Computed values

When ordered ScBr$_{0.5}$Cl$_{1.5}$ (space group C2/m) is calculated with hybrid DFT (HSE06), the calculated band gap is 0.78 eV.

Measurements on EuS (Fm-3m) find an optical gap of 1.64 eV (298 K, absorption edge, optical absorption). When rock-salt EuS is calculated with hybrid DFT (HSE06), the calculated band gap is 0.32 eV.

When GeI$_3$Br (space group Pmn2$_1$) is calculated with r²SCAN+rVV10, the calculated band gap is 1.84 eV.

We ran DFT (r2SCAN) on SrCoSn$_3$ (space group I4mm) and found that its calculated band gap is 0.00 eV.